Calculated properties

r2SCAN+rVV10 gives La3MnGaSe7 (space group P63) (at 300 K) a 50% thermal conductivity accumulation frequency at 100 nm grain size of 35 cm^-1 and a 90% thermal conductivity accumulation frequency at 100 nm grain size of 100 cm^-1.
r2SCAN+U predicts that Co2TeO6 (space group P42/mnm) (at 300 K) has a 50% thermal conductivity accumulation frequency at 100 nm grain size of 149 cm^-1 and a 90% thermal conductivity accumulation frequency at 100 nm grain size of 307 cm^-1.
r2SCAN gives monoclinic AsCaP (space group #5) (T = 300 K) a 50% thermal conductivity accumulation frequency at 100 nm grain size of 71 cm^-1 and a 90% thermal conductivity accumulation frequency at 100 nm grain size of 150 cm^-1.
r2SCAN+U gives rhombohedral F6NiPb (space group #148) (T = 300 K) a 50% thermal conductivity accumulation frequency at 100 nm grain size of 54 cm^-1 and a 90% thermal conductivity accumulation frequency at 100 nm grain size of 133 cm^-1.